[PBEsol on rescaled r2SCAN geometries] TaP (I4_1md, no. 109), free-standing wire, 0.77 nm across and running along [110],, 14 atoms per repeat, as Ta7P7 (remark: not checked against measurements; partly reconstructed from the ideal cut): excess energy over the bulk crystal (0 K) = 1.051 eV/atom, excess energy per nominal surface area (0 K) = 2.09 J/m²
[r²SCAN] Mo (Im-3m, no. 229), freestanding 3.94-nm-thick (100)-oriented thin film, 25 atomic layers (remark: not checked against measurements): excess energy over the bulk crystal (0 K) = 0.174 eV/atom, excess energy per nominal surface area (0 K) = 3.51 J/m²
[PBEsol on rescaled r2SCAN geometries] NiSi (Pnma), free-standing 1.26 nm diameter [001] nanowire, 58 atoms per repeat, as Ni29Si29 (remark: not checked against measurements; partly reconstructed from the ideal cut): excess energy over the bulk crystal (0 K) = 0.509 eV/atom, excess energy per nominal surface area (0 K) = 2.16 J/m²
[r²SCAN] AlMo3 (Pm-3n, no. 223), freestanding 0.75-nm-thick (111)-oriented thin film, 11 atomic layers, both faces Al-terminated (remark: not checked against measurements): excess energy over the bulk crystal (0 K, surplus atoms referred to Al metal) = 0.751 eV/atom, excess energy per nominal surface area (0 K, surplus atoms referred to Al metal) = 2.98 J/m²
[GGA-PBEsol] AlCo (Pm-3m, no. 221), freestanding 3.99-nm-thick (110)-oriented thin film, 20 atomic layers (remark: not checked against measurements): excess energy over the bulk crystal (0 K) = 0.084 eV/atom, excess energy per nominal surface area (0 K) = 2.40 J/m²
[r²SCAN] CoSi (P2_13, no. 198), freestanding 1.1-nm-thick (100)-oriented thin film, 20 atomic layers, both faces Co/Si-terminated and cut 1.32 Å above the next Co/Si layer (remark: not checked against measurements; magnetic here, unlike the bulk, perhaps spuriously): excess energy over the bulk crystal (0 K) = 0.310 eV/atom, excess energy per nominal surface area (0 K) = 2.58 J/m²
[r²SCAN] AlRh (Pm-3m, no. 221), freestanding 3.01-nm-thick (111)-oriented thin film, 35 atomic layers, both faces Al-terminated (remark: not checked against measurements): excess energy over the bulk crystal (0 K, surplus atoms referred to Al metal) = 0.087 eV/atom, excess energy per nominal surface area (0 K, surplus atoms referred to Al metal) = 1.59 J/m²
[PBEsol on rescaled r2SCAN geometries] Rh (Fm-3m, no. 225), free-standing wire, 1.06 nm across and running along [111],, 42 atoms per repeat (remark: not checked against measurements): excess energy over the bulk crystal (0 K) = 0.973 eV/atom, excess energy per nominal surface area (0 K) = 3.03 J/m²
[RPBE on rescaled r2SCAN geometries] MoSi2 (I4/mmm, no. 139), free-standing wire, 0.44 nm across and running along [001],, 9 atoms per repeat, as Mo3Si6 (remark: not checked against measurements; partly reconstructed from the ideal cut): excess energy over the bulk crystal (0 K) = 1.485 eV/atom, excess energy per nominal surface area (0 K) = 1.94 J/m²
[PBEsol on rescaled r2SCAN geometries] Os (P6_3/mmc, no. 194), freestanding 0.43-nm-thick (0001)-oriented thin film, 2 atomic layers (remark: not checked against measurements): excess energy over the bulk crystal (0 K) = 1.292 eV/atom, excess energy per nominal surface area (0 K) = 3.20 J/m²
[RPBE on rescaled r2SCAN geometries] CoSi2 (Fm-3m, no. 225), freestanding 0.44-nm-thick (100)-oriented thin film, 3 atomic layers, both faces Si-terminated (remark: not checked against measurements): excess energy over the bulk crystal (0 K, surplus atoms referred to diamond Si) = 0.596 eV/atom, excess energy per nominal surface area (0 K, surplus atoms referred to diamond Si) = 1.65 J/m²
[r²SCAN] W (Im-3m, no. 229), free-standing wire, 1.27 nm across and running along [100],, 25 atoms per repeat (remark: not checked against measurements): excess energy over the bulk crystal (0 K) = 1.192 eV/atom, excess energy per nominal surface area (0 K) = 3.79 J/m²